formula	symmetry	functional	calculated energy band gap [eV]
Ca3Al2O6	No. 1	HSE06	5.7
GdNi2Al	No. 51	r2SCAN	0.0